The band of the umbrella of CH3 bonded to Si (2 modes per cell) at the reacting site after the step O-H* + SiMe3(OEt) → O-SiMe2(OEt)* + CH4 on OH-terminated amorphous SiO$_{2}$ (4.1 OH nm⁻²) (cell area 1.5 nm²) was studied in r2SCAN+rVV10 (remark: such values missed their lab check in r2SCAN+rVV10; one small patch, and a learned potential made the glass; the product may have lower forms), where its harmonic wavenumber of the band's lowest mode equals 1278 cm-1 and its harmonic wavenumber of the band's highest mode equals 1285 cm-1. The band of the bend of SiH bonded to three Si (2 modes per cell) at the reacting site before the step N-H* + Hf(NEtMe)4 → N-Hf(NEtMe)3* + HNEtMe on Si(100)-(2×1), with one NH2 and one H on each dimer, and every NH2 on the same side of the row (1.2 nm² cell) was studied in r2SCAN+rVV10, where its harmonic wavenumber of the band's lowest mode equals 609 cm-1 and its harmonic wavenumber of the band's highest mode equals 623 cm-1. Within r2SCAN+rVV10, the band of the C-H stretch of CH3 bonded to C (the higher in wavenumber of 2 such; 2 modes per cell) at the reacting site after the step SiH3(NiPr2) → SiH3* + NiPr2* on bare Ru(0001) (1.0 nm² cell) (remark: such values missed their lab check in r2SCAN+rVV10; the product may have lower forms) is found to have a harmonic wavenumber of the band's lowest mode of 3038 cm-1 and a harmonic wavenumber of the band's highest mode of 3043 cm-1.